Calculations on Rh(CH2CHCH2)3* → Rh(CH2CHCH2)2* + CH2CHCH2* on Rh(100) with rev-vdW-DF2 (remark: the path may not begin at the reactant's pose; it probably has a faster way to split; the saddle is mainly another motion than the bond's breaking) yield a Rh-C distance in the transition state (breaking bond) of 2.43 Å, a magnitude of the transition state's imaginary frequency (rigid slab) of 80 cm-1, a net Bader charge on the adsorbate in the transition state of -0.46 e and a zero-point correction to the forward barrier of -0.08 eV.